Simulation summary

rhombohedral Pb$_{5}$SSe$_{3}$Te in R3m; SevenNet-l3i5 (machine-learned potential) (remark: without LO-TO splitting); highest phonon wavenumber at q = 0 (without LO–TO splitting) 193 cm-1
Li2TlSbBr6 in R-3; GAM (remark: without LO-TO splitting); highest phonon wavenumber at q = 0 (without LO–TO splitting) 224 cm-1
tetragonal MgCoGa in I4mm; PBEsol; heat of formation -0.14 eV atom⁻¹
orthorhombic Sr$_{4}$SiGeO$_{8}$ in F222, [100], [001] shear strain component = +2.25%; r²SCAN (remark: without LO-TO splitting); highest phonon wavenumber at q = 0 (without LO–TO splitting) 884 cm-1